1. a-InGaO (In:Ga = 1:5), In atom (bonded to 5 O; to 6 O without the defect; 2.18 Å from the defect) at an O vacancy (charge +2; the missing O was bonded to 1 In and 2 Ga; nearest metals Ga at 1.9 Å, In at 2.2 Å, Ga at 2.3 Å, Ga at 3.2 Å and Ga at 3.3 Å): HSE06 on r2SCAN geometries (remark: such values missed their lab check, which had only other elements; a learned potential made the glass) quadrupole coupling C_Q of ¹¹⁵In -146 MHz
2. amorphous In-Zn oxide (In:Zn = 5:1), In atom (bonded to 5 O; 3.85 Å from the defect) at interstitial H (charge -1; as H on metal; nearest metals In at 1.7 Å, In at 1.8 Å, In at 2.7 Å, Zn at 3.4 Å and Zn at 3.6 Å): HSE06 on r2SCAN geometries (remark: such values missed their lab check, which had only other elements; a learned potential made the glass; usually not the lowest form at this charge) quadrupole coupling C_Q of ¹¹⁵In -191 MHz
3. amorphous In-Ga-Zn oxide (In:Ga:Zn = 2:1:1), In atom (bonded to 5 O; 3.98 Å from the defect) at an O vacancy (charge 0; the missing O was bonded to 1 In, 2 Ga and 1 Zn; nearest metals Ga at 1.6 Å, Ga at 1.6 Å, In at 2.2 Å, Zn at 2.4 Å and In at 3.7 Å): r²SCAN (remark: such values missed their lab check, which had only other elements; a learned potential made the glass) quadrupole coupling C_Q of ¹¹⁵In -215 MHz, field-gradient asymmetry η 0.39
4. amorphous InGaZnO_x (In/Ga/Zn molar ratio 10/1/1), In atom (bonded to 6 O; to 5 O without the defect; 2.99 Å from the defect) at interstitial H (charge +1; as a hydroxyl; nearest metals Zn at 2.5 Å, In at 2.8 Å, In at 2.9 Å, In at 3.0 Å and In at 3.0 Å): r²SCAN (remark: such values missed their lab check, which had only other elements; a learned potential made the glass; the structure isn't a minimum in HSE06; includes a lasting rearrangement of the glass; the sign means little, as η is near 1) quadrupole coupling C_Q of ¹¹⁵In -203 MHz, field-gradient asymmetry η 0.93
5. amorphous InGaZnO_x (In/Ga/Zn molar ratio 2/1/2), In atom (bonded to 4 O and 1 H; to 5 O without the defect; 2.16 Å from the defect) at an O vacancy holding one H (charge +1; as H on metal; the missing O was bonded to 1 In, 1 Ga and 1 Zn; nearest metals Ga at 1.7 Å, In at 2.3 Å, Zn at 2.4 Å, In at 3.3 Å and Zn at 3.3 Å): r²SCAN (remark: such values missed their lab check, which had only other elements; a learned potential made the glass) quadrupole coupling C_Q of ¹¹⁵In -276 MHz, field-gradient asymmetry η 0.62
6. amorphous InGaZnO_x (In/Ga/Zn molar ratio 4/1/1), In atom (bonded to 4 O at 2.00 to 2.10 Å), quenched structure 7, no defects: r2SCAN with semicore states (remark: such values missed their lab check, which had only other elements; a learned potential made the glass) quadrupole coupling C_Q of ¹¹⁵In 223 MHz
7. amorphous InGaZnO_x (In/Ga/Zn molar ratio 5/1/3), In atom (bonded to 5 O and 1 H; to 6 O without the defect; 2.00 Å from the defect) at an O vacancy holding one H (charge +1; as H on metal; the missing O was bonded to 3 In and 1 Zn; nearest metals Zn at 1.9 Å, In at 2.1 Å, In at 2.2 Å, In at 2.8 Å and Zn at 3.0 Å): r²SCAN (remark: such values missed their lab check, which had only other elements; a learned potential made the glass) quadrupole coupling C_Q of ¹¹⁵In 130 MHz, field-gradient asymmetry η 0.37
8. amorphous In-Zn oxide (In:Zn = 1:2), In atom (bonded to 5 O at 2.07 to 2.28 Å) (the higher in coupling of 2 such), defect-free, quenched sample 6: LAK on r2SCAN geometries (remark: such values missed their lab check, which had only other elements; a learned potential made the glass; the sign means little, as η is near 1) quadrupole coupling C_Q of ¹¹⁵In 279 MHz
9. amorphous InGaZnO_x (In/Ga/Zn molar ratio 3/1/1), In atom (bonded to 5 O; to 6 O without the defect; 1.99 Å from the defect) at an O vacancy with one H 2.9 Å away (charge -1; as H on metal; the missing O was bonded to 2 In, 1 Ga and 1 Zn; the metals nearest to the vacant site are Ga at 1.4 Å, In at 2.0 Å, In at 2.2 Å, Zn at 2.4 Å and Ga at 3.2 Å): LAK on r2SCAN geometries (remark: such values missed their lab check, which had only other elements; a learned potential made the glass; the structure isn't a minimum in HSE06; it may ionize in a larger cell; metals trap two of the electrons, and in HSE06 such forms are almost never as stable as charge +1) quadrupole coupling C_Q of ¹¹⁵In 217 MHz
10. a-InGaO (In:Ga = 2:1), In atom (bonded to 6 O at 2.08 to 2.45 Å), quenched structure 7, no defects: r2SCAN with semicore states (remark: such values missed their lab check, which had only other elements; a learned potential made the glass) quadrupole coupling C_Q of ¹¹⁵In 183 MHz
11. a-InGaO (In:Ga = 3:1), In atom (bonded to 6 O at 2.10 to 2.36 Å) (the 3rd highest in coupling of 3 such), quenched structure 8, no defects: LAK on r2SCAN geometries (remark: such values missed their lab check, which had only other elements; a learned potential made the glass) quadrupole coupling C_Q of ¹¹⁵In -191 MHz
12. amorphous In-Zn oxide (In:Zn = 1:1), In atom (with a share of the trapped electrons; neighbours O at 2.19, 2.23, 2.25, 2.36 and 2.62 Å; nearest metal Zn at 2.95 Å; 1.92 Å from the defect) at an O vacancy (charge 0; the missing O was bonded to 1 In and 3 Zn; nearest metals In at 1.9 Å, Zn at 2.0 Å, Zn at 2.3 Å, Zn at 2.4 Å and In at 2.9 Å): HSE06 on r2SCAN geometries (remark: such values missed their lab check, which had only other elements; a learned potential made the glass; it may ionize in a larger cell) quadrupole coupling C_Q of ¹¹⁵In -120 MHz, field-gradient asymmetry η 0.68
13. a-InZnO (In:Zn = 1:3), In atom (bonded to 4 O; 3.70 Å from the defect) at an O vacancy (charge +2; the missing O was bonded to 4 Zn; nearest metals Zn at 1.9 Å, Zn at 2.1 Å, Zn at 2.4 Å, Zn at 2.9 Å and Zn at 2.9 Å): r²SCAN (remark: such values missed their lab check, which had only other elements; a learned potential made the glass) quadrupole coupling C_Q of ¹¹⁵In -239 MHz, field-gradient asymmetry η 0.61
14. amorphous InGaZnO_x (In/Ga/Zn molar ratio 2/1/3), In atom (bonded to 5 O at 2.09 to 2.25 Å), quenched structure 6, no defects: r2SCAN with semicore states (remark: such values missed their lab check, which had only other elements; a learned potential made the glass) quadrupole coupling C_Q of ¹¹⁵In 131 MHz
15. a-In2O3, In atom (bonded to 5 O; to 6 O without the defect; 2.83 Å from the defect) at interstitial H (charge +1; as a hydroxyl; nearest metals In at 2.5 Å, In at 2.6 Å, In at 2.7 Å, In at 2.8 Å and In at 3.0 Å): HSE06 on r2SCAN geometries (remark: such values missed their lab check, which had only other elements; a learned potential made the glass) quadrupole coupling C_Q of ¹¹⁵In -385 MHz
16. a-InGaO (In:Ga = 1:1), In atom (bonded to 6 O; 3.73 Å from the defect) at an O vacancy holding one H (charge -1; as H on metal; the missing O was bonded to 3 In and 1 Ga; nearest metals Ga at 1.9 Å, In at 2.4 Å, In at 2.6 Å, In at 2.7 Å and In at 3.1 Å): r²SCAN (remark: such values missed their lab check, which had only other elements; a learned potential made the glass; it may ionize in a larger cell; metals trap two of the electrons, and in HSE06 such forms are almost never as stable as charge +1; includes a lasting rearrangement of the glass) quadrupole coupling C_Q of ¹¹⁵In 233 MHz, field-gradient asymmetry η 0.31
17. amorphous phase of InGaZnO4 (270 K/ps quench), In atom (bonded to 5 O; 3.80 Å from the defect) at interstitial H (charge +1; as a hydroxyl; nearest metals Zn at 2.3 Å, Zn at 2.6 Å, In at 2.7 Å, Ga at 2.7 Å and Zn at 2.7 Å): HSE06 on r2SCAN geometries (remark: such values missed their lab check, which had only other elements; a learned potential made the glass) quadrupole coupling C_Q of ¹¹⁵In 181 MHz
18. amorphous InGaZnO_x (In/Ga/Zn molar ratio 3/2/1), In atom (bonded to 5 O; to 6 O without the defect; 3.79 Å from the defect) at an O vacancy holding two H (charge 0; as two H on metals; the missing O was bonded to 2 In and 2 Ga; nearest metals Ga at 1.6 Å, Ga at 1.9 Å, In at 2.9 Å, In at 3.4 Å and In at 3.5 Å): r²SCAN (remark: such values missed their lab check, which had only other elements; a learned potential made the glass; includes a lasting rearrangement of the glass) quadrupole coupling C_Q of ¹¹⁵In 256 MHz, field-gradient asymmetry η 0.73
19. amorphous InGaZnO_x (In/Ga/Zn molar ratio 5/1/6), In atom (bonded to 5 O at 2.06 to 2.23 Å), quenched structure 7, no defects: r2SCAN with semicore states (remark: such values missed their lab check, which had only other elements; a learned potential made the glass) quadrupole coupling C_Q of ¹¹⁵In -173 MHz
20. a-InZnO (In:Zn = 2:1), In atom (bonded to 5 O; to 6 O without the defect; 3.89 Å from the defect) at interstitial H (charge +1; as a hydroxyl; nearest metals Zn at 2.5 Å, In at 2.6 Å, In at 2.6 Å, Zn at 2.7 Å and In at 2.8 Å): r²SCAN (remark: such values missed their lab check, which had only other elements; a learned potential made the glass) quadrupole coupling C_Q of ¹¹⁵In 165 MHz, field-gradient asymmetry η 0.88
21. a-InGaO (In:Ga = 1:2), In atom (with a share of the trapped electrons; neighbours O at 2.17 and 2.18 Å; nearest metal In at 3.08 Å; 2.49 Å from the defect) at an O vacancy holding one H (charge -1; as H on metal; the missing O was bonded to 2 In and 1 Ga; nearest metals Ga at 1.6 Å, In at 2.4 Å, In at 2.5 Å, Ga at 3.2 Å and Ga at 3.4 Å): HSE06 on r2SCAN geometries (remark: such values missed their lab check, which had only other elements; a learned potential made the glass; metals trap two of the electrons, and in HSE06 such forms are almost never as stable as charge +1; includes a lasting rearrangement of the glass; the sign means little, as η is near 1) quadrupole coupling C_Q of ¹¹⁵In 402 MHz, field-gradient asymmetry η 0.86
22. a-InZnO (In:Zn = 1:5), In atom (bonded to 5 O; 2.94 Å from the defect) at an O vacancy (charge 0; the missing O was bonded to 2 In and 2 Zn; nearest metals Zn at 1.7 Å, In at 1.9 Å, In at 2.3 Å, Zn at 2.3 Å and Zn at 2.9 Å): LAK on r2SCAN geometries (remark: such values missed their lab check, which had only other elements; a learned potential made the glass; it may ionize in a larger cell) quadrupole coupling C_Q of ¹¹⁵In 287 MHz
23. amorphous In-Ga-Zn oxide (In:Ga:Zn = 1:4:1), In atom (bonded to 6 O; 2.52 Å from the defect) at interstitial H (charge +1; as a hydroxyl; nearest metals Ga at 2.3 Å, In at 2.5 Å, In at 2.5 Å, Ga at 2.6 Å and Ga at 2.8 Å): r²SCAN (remark: such values missed their lab check, which had only other elements; a learned potential made the glass) quadrupole coupling C_Q of ¹¹⁵In -127 MHz, field-gradient asymmetry η 0.66
24. amorphous InGaZnO_x (In/Ga/Zn molar ratio 3/1/2), In atom (with a share of the trapped electrons; neighbours O at 2.20, 2.28, 2.29 and 2.38 Å; H at 1.83 Å; nearest metal Ga at 2.63 Å; 1.83 Å from the defect) at an O vacancy with one H 2.8 Å away (charge -1; as H on metal; the missing O was bonded to 1 In, 1 Ga and 2 Zn; the metals nearest to the vacant site are Ga at 1.5 Å, In at 1.8 Å, Zn at 2.7 Å, Zn at 2.9 Å and Zn at 3.0 Å): HSE06 on r2SCAN geometries (remark: such values missed their lab check, which had only other elements; a learned potential made the glass; it may ionize in a larger cell; metals trap two of the electrons, and in HSE06 such forms are almost never as stable as charge +1) quadrupole coupling C_Q of ¹¹⁵In -377 MHz, field-gradient asymmetry η 0.52